DFT results

| Crystal | Space group | System | Method | CBM depth below vacuum [eV] |
|---|---|---|---|---|
| 1T-NiLi2O2 | - | (0001) face, film thickness 14.8 Å | LAK | 1.18 |
| hexagonal GaNaSi | P63/mmc | (11-20) face, film thickness 4.1 Å | HSE | 2.43 |